First-principles data

solid C16H36N2O2Sb2 (SMILES CC(C)(C)[O][Sb]12=[Sb]([O]C(C)(C)C)([N]1C(C)(C)C)[N]2C(C)(C)C), molecular crystal, space group P21/c, 2 formula units per primitive cell by rev-vdW-DF2 → mean Sb-O bond length 2.034 Å, mean Sb-N bond length 2.054 Å, mean Sb-Sb bond length 3.185 Å, shortest intermolecular Sb-H contact 3.09 Å, shortest intermolecular Sb-C contact 3.91 Å, shortest intermolecular H-H contact 2.14 Å